Computed values

With WC, we obtain for Mg4N2HF (space group No. 74) (remark: doubtful: it includes the strain energy of another functional's geometry) an energy of mixing ΔE_mix (reference states: Mg2NF and Mg2NH, both in space group Fd-3m) of 4.324 meV atom⁻¹.